Compound & Symmetry & Case & Functional & Remark & Result \\
\hline
Ta$_{2}$B & I4/mcm & neutral Ta vacancy (V$_{\mathrm{Ta}}$), in the tantalum-rich limit & DFT (r2SCAN) & Another defect let the crystal relax to a form that is 9 meV per atom lower, so the crystal may be unstable, though in a metal so small a gain may come from the sampling of k-points & unrelaxed formation energy 4.91 eV; change of net moment 0.0 μB \\
IrRu$_{3}$O$_{8}$ & Immm & neutral Ir vacancy (V$_{\mathrm{Ir}}$), in the iridium-rich limit & DFT (r2SCAN) & - & unrelaxed formation energy 5.57 eV; change of net moment 1.6 μB \\
ordered GeTe$_{0.5}$Se$_{0.5}$ & Pm & neutral Te vacancy (V$_{\mathrm{Te}}$), in the tellurium-rich limit & r²SCAN+rVV10 & - & unrelaxed formation energy 2.48 eV; change of net moment 0.0 μB \\
rock-salt MgSe & Fm-3m & neutral Se vacancy, Se-rich & DFT (r2SCAN) & - & unrelaxed formation energy 4.58 eV; change of net moment 0.0 μB \\
NiAs-type PtSb & P63/mmc & neutral Pt vacancy, Pt-rich & DFT (r2SCAN) & - & unrelaxed formation energy 0.93 eV; change of net moment 0.0 μB \\
β-InSe & P6$_{3}$/mmc & neutral Se vacancy (V$_{\mathrm{Se}}$), in the selenium-rich limit & r²SCAN+rVV10 & - & unrelaxed formation energy 3.06 eV; change of net moment 0.0 μB \\
SnCuLa & P6$_{3}$/mmc & neutral La vacancy (V$_{\mathrm{La}}$), in the lanthanum-rich limit & DFT (r2SCAN) & - & unrelaxed formation energy 4.17 eV; change of net moment 0.0 μB \\
ordered Ga$_{0.2}$Al$_{0.8}$Sb & Imm2 & neutral Ga vacancy (V$_{\mathrm{Ga}}$), in the gallium-rich limit & r²SCAN+rVV10 & - & unrelaxed formation energy 3.19 eV \\
Cd2OS & I-42d & neutral O vacancy, O-rich & DFT (r2SCAN) & - & unrelaxed formation energy 3.31 eV; change of net moment 0.0 μB \\
CaZnSn & P63mc & neutral Zn vacancy, Zn-rich & DFT (r2SCAN) & - & unrelaxed formation energy 1.14 eV \\
Mg2HgZn2Se5 & I-4m2 & neutral Mg vacancy, Mg-rich & r²SCAN+rVV10 & - & unrelaxed formation energy 5.51 eV; change of net moment 0.0 μB \\
cubic Zn$_{3}$N$_{2}$ & - & neutral Zn vacancy (V$_{\mathrm{Zn}}$), in the zinc-rich limit & DFT (r2SCAN) & - & unrelaxed formation energy 3.77 eV; change of net moment 0.0 μB \\
Hg2Cd2ZnTe5 & I-4m2 & neutral Zn vacancy, Zn-rich & r²SCAN+rVV10 & - & unrelaxed formation energy 2.56 eV; change of net moment 0.0 μB \\
Ti4GeSi3 & P21/m & neutral Ti vacancy, site 2e at 0.37 0.25 0.34, Ti-rich & DFT (r2SCAN) & - & unrelaxed formation energy 3.34 eV; change of net moment 0.0 μB \\
Ca4PtO6 & R-3c & neutral Ca vacancy, site 6a at 0 0 0.25, Ca-rich & DFT (r2SCAN) & - & unrelaxed formation energy 8.05 eV; change of net moment 2 μB \\
In$_{8}$CoY$_{2}$ & P4/mmm & neutral Y vacancy (V$_{\mathrm{Y}}$), in the yttrium-rich limit & DFT (r2SCAN) & - & unrelaxed formation energy 2.60 eV; change of net moment 0.2 μB \\
GaPtLa & Pnma & neutral Ga vacancy (V$_{\mathrm{Ga}}$), in the gallium-rich limit & DFT (r2SCAN) & - & unrelaxed formation energy 1.99 eV; change of net moment 0.0 μB \\
Ti$_{3}$MgN$_{4}$ & Cmmm & neutral Ti vacancy (V$_{\mathrm{Ti}}$), 4f site (0.25, 0.25, 0.5), under Ti-rich conditions & DFT (r2SCAN) & - & unrelaxed formation energy 5.51 eV; change of net moment 0.0 μB \\
Ni$_{5}$SrP$_{3}$ & Cmcm & neutral P vacancy (V$_{\mathrm{P}}$), 8f site at (0, 0.38, 0.54), P-rich conditions & DFT (r2SCAN) & - & unrelaxed formation energy 3.22 eV; change of net moment 0.0 μB \\
K2NiF4-type Ca$_{2}$SiO$_{4}$ & - & neutral Si vacancy (V$_{\mathrm{Si}}$), in the silicon-rich limit & DFT (r2SCAN) & - & unrelaxed formation energy 15.27 eV; change of net moment 2 μB \\
Ag6SiO4(SeO4) & I41/amd & neutral Si vacancy, Si-rich & DFT (r2SCAN) & - & unrelaxed formation energy 14.63 eV; change of net moment 0.0 μB \\
ordered MoSe$_{1.5}$S$_{0.5}$ & P-6m2 & neutral Mo vacancy (V$_{\mathrm{Mo}}$), 1b site (0, 0, 0.5), under Mo-rich conditions & r²SCAN+rVV10 & - & unrelaxed formation energy 6.17 eV \\
CuAl2-type NiZr$_{2}$ & - & neutral Ni vacancy (V$_{\mathrm{Ni}}$), in the nickel-rich limit & DFT (r2SCAN) & - & unrelaxed formation energy 1.97 eV; change of net moment 0.0 μB \\
Al$_{4}$Ga$_{3}$AgBa$_{2}$ & P-4m2 & neutral Ba vacancy (V$_{\mathrm{Ba}}$), in the barium-rich limit & DFT (r2SCAN) & - & unrelaxed formation energy 3.46 eV; change of net moment 0.0 μB \\